Simulation summary

When Zr6GeSb2 [P-62c] is calculated with LDA (remark: doubtful: it includes the strain energy of another functional's geometry), the E − E(P-62m order, 50% unlike pairs) is 83.18 meV per atom.